r2SCAN predicts that fluorite-type lutetium dihydride in #225 has an E_f of -0.76 eV/atom. When it is measured, the formation enthalpy is -208 kJ/mol.
r2SCAN predicts that Y6In2O in Fm-3m has an E_f of -0.99 eV/atom.
r2SCAN predicts that B₂Fe₃Pd in #2 has an E_f of -0.15 eV/atom.
r2SCAN predicts that Al₄B₃₂BaGe₂W₃₀ in #65 has an E_f of -0.34 eV/atom.